OsZr on a-Al2O3; r²SCAN (remark: a learned potential made the glass; this method failed a lab check: effective work function on HfO₂); effective work function 3.587 eV